formula & space group & system & method & result & experimental value \\
\hline
hexagonal MgBC & #187 & - & DFT (r2SCAN) & average volume per atom 9 Å3/atom & - \\
cubic palladium ditelluride & #205 & NSP calculation & DFT (r2SCAN) & ρ 8.07 g/cm^3; E_coh per atom 3.17 eV per atom; D(EF) 0.477 per eV per atom & PdTe2 (Cd(OH)2 (C6) type, P-3m1): density 8.3 g/cm³ (single crystal, X-ray density) \\
tetragonal LiYS2 & #141 & - & r2SCAN, averaged at 300 K & mean hole effective mass mh* 0.93 m_0 & - \\
hexagonal Ba3ReN3 & #176 & - & r2SCAN+rVV10 & ρ 6.50 g/cm^3; E_coh per atom 5.03 eV per atom; D(EF) 0.57 per eV per atom & - \\
tetragonal aluminum thiophosphate & #82 & - & hybrid DFT (HSE06) & calculated Eg^dir 3.75 eV & - \\
ThSi & Fm-3m & - & DFT (r2SCAN) & magnetic moment per atom 0.0 Bohr magnetons per atom & - \\
orthorhombic Ba7PbCl16 & #47 & - & r2SCAN+rVV10 & average volume per atom 32 Å3/atom & - \\
Ba2Cu2Ga & P-3m1 & - & DFT (r2SCAN) & ΔEf -0.2 eV per atom & - \\
cubic PtGeTe & #198 & - & r2SCAN+rVV10 & ρ 10.65 g/cm^3; signed distance to the hull of all other phases (positive above) 24 meV atom⁻¹; E_coh per atom 4.71 eV per atom & - \\
monoclinic Ca2AlTaO6 & #14 & - & DFT (r2SCAN) & ΔEf -3.4 eV per atom & - \\
KLiZnS2 & P3m1 & - & DFT (r2SCAN) & ρ 2.81 g/cm^3; signed distance to the hull of all other phases (positive above) 34 meV atom⁻¹; E_coh per atom 3.24 eV per atom & - \\
monoclinic NaAgAs2S4 & #5 & - & hybrid DFT (HSE06) & calculated Eg^dir 1.78 eV & - \\